Computed values

Task: estimate the DFT (r2SCAN) result for Ru on Si's site in GeSi3 (space group P-4m2) (an ordered alloy, on the 1c site with 4 Si neighbours at a mean 2.36 Å).
Answer: d_NN(Ru–Si) at q = 0 2.31 Å and distance of the Ru atom from the lattice site, charge 0 0.04 Å